Computed values

amorphous SiO2 with 4.1×10¹⁴ OH/cm², reaction O-H* + Ru(tmm)(CO)3 → O-Ru(CO)3(tmm·H)* (Ru(tmm)(CO)3 = tricarbonyl(trimethylenemethane)ruthenium) at a full inhibitor layer of acetic acid (bound by AcOH + OH* → C2H3O2* + H2O; 3.4 per nm²), 1.45 nm² supercell, gas pressure 10 Pa by transition-state theory on HSE06-D3(BJ)//r2SCAN+rVV10 (remark: not checked against measurements; an unconfirmed saddle; one patch of a glass that a learned potential made; the slab has a lower form; with estimated vibrations) => log10 of the forward rate constant from the adsorbed state (s⁻¹) at 250 °C -6.5